Simulation summary

[DFT-r2SCAN] half-Heusler LuAuSn: density = 11.32 g/cm³, energy above competing phases = -163 meV/atom, cohesive energy = 4.55 eV/atom
[anisotropic Eliashberg theory in r²SCAN] intermetallic MgAl3 [Pm-3m], spin-orbit: if heavy: superconducting temperature by anisotropic Eliashberg theory in r2SCAN, with any correction for spin-orbit coupling = 0.4 K
[rev-vdW-DF2] Pb2BiAuS4 [Cm]: volume = 26.1 Å³/atom
[r²SCAN+U] MnVO4 [P-1]: largest atomic moment = 3.28 μB, magnetisation = 0.00 T, lead of parallel spins over the best other order = -26 meV per magnetic atom
[r²SCAN+rVV10] CsZnPbSb [I4/mmm]: volume = 35.6 Å³/atom
[DFT-r2SCAN] Co21Ge2B6 [Fm-3m]: shear modulus = 89 GPa, Young's modulus = 237 GPa
[DFT-r2SCAN] InAlO3 [Pna21]: formation energy = -2.51 eV/atom
[DFT-r2SCAN] Y3RhO [Pnma]: volume = 20.4 Å³/atom
[an optimally tuned hybrid (PBE-based, with a spin-orbit correction)] gallium tungsten molybdenum selenide (Ga3W2Mo2Se11) [C2]: computed excess of the least direct gap over the band gap, by the optimally tuned hybrid = 0.08 eV
[DFT-HSE06] MgSi12C12 [P3m1]: net magnetic moment = 0.00 μB/atom
[Boltzmann equation in the hybrid HSE06] molybdenum oxide (Mo2O3) [Pbcn], temperature: 300 (remark: without scattering by spins): mean lattice thermal conductivity at 300 K by the Boltzmann equation in HSE06 = 11.12 W/(m K), lattice thermal conductivity in its worst direction at 300 K by the Boltzmann equation in HSE06 = 10.70 W/(m K), ratio of the best direction's lattice thermal conductivity to the worst's at 300 K by the Boltzmann equation in HSE06 = 1.11
[DFT-r2SCAN] thorium beryllium silicide (ThBeSi) [P6_3/mmc], (10-13) surface plane: surface energy = 1.83 J/m2
[DFT-r2SCAN] zinc gallium oxide (Zn3Ga9O16) [P-4m2]: least plasma energy over polarisations = 2.02 eV, ratio of the second-greatest to the greatest of the three principal plasma energies = 1, share of sunlight that a flat surface absorbs = 73 %, transmittance of daylight through a film 10 nm thick = 98 %, plasmonic quality −ε1/ε2 at 633 nm = 0.00, reflectance at 633 nm = 2 %
[phonons at Γ and the response to a field (r²SCAN+rVV10)] m-GaTe: static permittivity, as AMSET was given it = 10.7, polar phonon's effective energy = 23 meV
[DFT-HSE06] CdZnInSbTe2 [Cc]: computed band gap = 1.31 eV
[Boltzmann equation in PET-OMat, on a structure that the potential relaxed and DFT didn't] FeGeO4H [Pm], temperature: 300, grain: 20: share of the lattice thermal conductivity that is tunnelling between modes at 300 K by the Boltzmann equation in a learned potential = 1.60 %, share of the heat-carrying phonons' scattering that is by four-phonon collisions at 300 K by the Boltzmann equation in a learned potential = 3.1 %, free path beyond which half of the heat is carried at 300 K by the Boltzmann equation in a learned potential = 32.9 nm, lattice thermal conductivity along a at 300 K by the Boltzmann equation in a learned potential = 11.97 W/(m K), lattice thermal conductivity along b at 300 K by the Boltzmann equation in a learned potential = 21.67 W/(m K), lattice thermal conductivity along c at 300 K by the Boltzmann equation in a learned potential = 11.35 W/(m K)
[Boltzmann equation in the hybrid HSE06] SrHgHfZrO6 [Pc], temperature: 300: mean lattice thermal conductivity at 300 K by the Boltzmann equation in HSE06 = 2.13 W/(m K), lattice thermal conductivity in its worst direction at 300 K by the Boltzmann equation in HSE06 = 1.87 W/(m K), ratio of the best direction's lattice thermal conductivity to the worst's at 300 K by the Boltzmann equation in HSE06 = 1.23, mean width of the phonons, as a share of their frequency, in HSE06 at 300 K = 3.3 %, share of the lattice thermal conductivity that is tunnelling between modes at 300 K by the Boltzmann equation in HSE06 = 22.17 %
[DFT-r2SCAN] Ti2AlO [P63/mmc]: volume = 12.8 Å³/atom
[DFT-r2SCAN] intermetallic DyMg3Ni8 [R3m]: formation energy = -0.25 eV/atom
[HSE06+D3] NaTiO(AsO4) [P21/c]: computed band gap = 4.98 eV
[r²SCAN+DMFT at 600 K with no U on the anions, paramagnetic, from the conductivity under 0.5 eV] scandium titanium nitride (ScTiN2) [P4/mmm], double counting: following, bands: r2scan, kelvin: 600, wavelength: 633: plasma energy of the conductivity under 0.5 eV by DMFT = 5.45 eV
[r²SCAN+U+rVV10] copper nickel oxide (CuNi4O5) [C2/m]: volume = 9.1 Å³/atom
[r²SCAN+U] Ca2AgNi2V2O8(AsO4) [P21/c], temperature: 300: share of the heat-carrying phonons' scattering that is by four-phonon collisions at 300 K by the Boltzmann equation in r2SCAN+U = 19.0 %, free path beyond which half of the heat is carried at 300 K by the Boltzmann equation in r2SCAN+U = 3.2 nm
[G0W0@r²SCAN (with r²SCAN's spin-orbit coupling added)] mercury iodide (HgI2) [P6_3/mmc]: computed least direct gap by G0W0 with spin-orbit coupling = 1.32 eV, computed excess of the least direct gap over the band gap by G0W0 with spin-orbit coupling = 0.02 eV